First-principles data

| Compound | Space group | Theory | Result |
|---|---|---|---|
| Ca2NiCu3Ge4 | P-4m2 | r2SCAN | field gradient Vzz (Ca) 0.76 ×10²¹ V/m²; field gradient's asymmetry (Ca) 0.35; quadrupole coupling size (Ca) 0.754 MHz; highest NQR line (Ca) 0.159 MHz; field gradient Vzz (Ni) 0.21 ×10²¹ V/m²; field gradient's asymmetry (Ni) 0.00 |
| SrLaCuAlO<sub>5</sub> | Pbcm | r2SCAN+U | field gradient Vzz (Sr) -7.03 ×10²¹ V/m²; field gradient's asymmetry (Sr) 0.24; quadrupole coupling size (Sr) 51.8 MHz; highest NQR line (Sr) 8.60 MHz; field gradient Vzz (La) -21.3 ×10²¹ V/m²; field gradient's asymmetry (La) 0.09 |
| NbRu<sub>3</sub>P<sub>2</sub> | Pmc2<sub>1</sub> | r2SCAN | field gradient Vzz (Nb) -6.91 ×10²¹ V/m²; field gradient's asymmetry (Nb) 0.24; quadrupole coupling size (Nb) 53.5 MHz; highest NQR line (Nb) 8.87 MHz |
| LiSbS2 | R-3 | r2SCAN | field gradient Vzz (Li) 0.046 ×10²¹ V/m²; field gradient's asymmetry (Li) 0.89; quadrupole coupling size (Li) 0.044 MHz; highest NQR line (Li) 0.025 MHz; field gradient Vzz (Sb) -26.6 ×10²¹ V/m²; field gradient's asymmetry (Sb) 0.38 |
| TiVCr | Cmcm | r2SCAN | field gradient Vzz (Ti) -1.28 ×10²¹ V/m²; field gradient's asymmetry (Ti) 0.26; quadrupole coupling size (Ti) 7.66 MHz; highest NQR line (Ti) 1.63 MHz; field gradient Vzz (V) 0.40 ×10²¹ V/m²; field gradient's asymmetry (V) 0.85 |
| RbInI<sub>3</sub> | P-1 | r2SCAN+rVV10 | field gradient Vzz (Rb) 2.03 ×10²¹ V/m²; field gradient's asymmetry (Rb) 0.04; quadrupole coupling size (Rb) 6.55 MHz; highest NQR line (Rb) 3.27 MHz; field gradient Vzz (In) -12.4 ×10²¹ V/m²; field gradient's asymmetry (In) 0.37 |
| YCo3Ge2 | P6/mmm | r2SCAN | field gradient Vzz (Ge) -9.86 ×10²¹ V/m²; field gradient's asymmetry (Ge) 0.00; quadrupole coupling size (Ge) 46.7 MHz; highest NQR line (Ge) 7.79 MHz |
| α-thorium(IV) chloride | - | r2SCAN+rVV10 | field gradient Vzz (Th) -4.67 ×10²¹ V/m²; field gradient's asymmetry (Th) 0.00; quadrupole coupling size (Th) 351 MHz; highest NQR line (Th) 105 MHz; field gradient Vzz (Cl) 5.60 ×10²¹ V/m²; field gradient's asymmetry (Cl) 0.97 |